Simulation summary

ScCu7O12 [Im-3], -1.5% biaxial strain in the (110) plane by r²SCAN => mean atomic volume 9.2 A^3/atom
C₆H₁₀S₂ [P2₁/c], biaxial ε_∥ = +0.75%, (001) plane by PET-OMAD-S+D3(BJ) (machine-learned potential) => mean atomic volume 9.8 A^3/atom
Sr₂PdPt₅Al₄ [Cmmm] by PET-OMat-S (machine-learned potential) => mean atomic volume 18.6 A^3/atom
Au₈Zn₂Al [C2/m] by r²SCAN => mean atomic volume 16.8 A^3/atom